First-principles data

When thermal ALD of TiSi2 on Si-terminated C49-TiSi2(021) (axes a < c < b) from Ti(N(CH3)2)4, then SiH4, then H2 (doses: 10 Pa for 2 s then 100 Pa for 10 s then 100 Pa for 10 s, with 5 s purges) is calculated with a mean-field microkinetic model on RPBE//rev-vdW-DF2 (worse than guessing on published processes) (remark: this model missed its lab check; the model has no sink for the precursor's carbon, so any that stays limits growth; no growth of TiSi2; that may be false, as this functional puts deposition too far uphill), the net areal density of Si atoms added per cycle at 100 °C is 0.00 atoms/nm², the net areal density of Ti atoms added per cycle at 100 °C is 0.00 atoms/nm², the net areal density of Si atoms added per cycle at 200 °C is 0.00 atoms/nm² and the net areal density of Ti atoms added per cycle at 200 °C is 0.00 atoms/nm².

We ran a mean-field microkinetic model on r2SCAN+rVV10//rev-vdW-DF2 (worse than guessing on published processes) on W(CO)<sub>6</sub>/SiH<sub>2</sub>Cl<sub>2</sub> thermal ALD of WSi<sub>2</sub> (W(CO)<sub>6</sub> dosed first) on Si-terminated t-WSi<sub>2</sub>(112) (t = tetragonal) (doses: 10 Pa for 2 s then 100 Pa for 10 s, with 5 s purges) (remark: this model missed its lab check; growth from the precursor alone may be false; the model has no sink for the precursor's carbon, so any that stays limits growth; no growth of WSi2, with solid SiC favoured; that may be false, as this functional puts deposition too far uphill) and found that its net areal density of Si atoms added per cycle at 200 °C is 0.00 atoms/nm² and its net areal density of W atoms added per cycle at 200 °C is 0.00 atoms/nm².